[r2SCAN on HSE06 geometries] α-quartz silica [P3_221, no. 154], defect pair of substitutional phosphorus on the silicon site and substitutional carbon on the oxygen site, charge 0, spin 1/2, about C1 symmetry, nucleus: O with 1 P at 1.58 Å and 1 Si at 1.65 Å, 2.64 Å from the atom with the most spin: quadrupole coupling eQVzz/h of ¹⁷O = -6.75 MHz, net spin on the atom (in its Voronoi cell) = 0.031 electrons
[r2SCAN on HSE06 geometries] monoclinic HfO2 [P21/c], interstitial Fe, charge +3, spin 3/2, about Ci symmetry, nucleus: O with 1 Fe at 1.84 Å and 3 Hf at 2.17 to 2.23 Å, 1.84 Å from the atom with the most spin, mean of 2 alike: quadrupole coupling eQVzz/h of ¹⁷O = -3.90 MHz, net spin on the atom (in its Voronoi cell) = 0.023 electrons
[HSE] sapphire (alumina), substitutional arsenic on the aluminum site, charge +1, spin 1/2, about C3 symmetry, nucleus: O with 3 Al at 1.89 to 2.02 Å and 1 As at 2.00 Å, 2.0 Å from the atom with the most spin, mean of 3 alike (remark: this charge is never the stable one; the sign means little, as η is near 1): quadrupole coupling eQVzz/h of ¹⁷O = 3.18 MHz, field-gradient asymmetry η = 0.99
[r2SCAN on HSE06 geometries] monoclinic ZrO2 [P21/c], Si on Zr's site, charge -1, spin 1/2, about C1 symmetry, nucleus: O with 3 Zr at 2.08 to 2.18 Å, 2.69 Å from the atom with the most spin: quadrupole coupling eQVzz/h of ¹⁷O = 0.81 MHz, net spin on the atom (in its Voronoi cell) = 0.036 electrons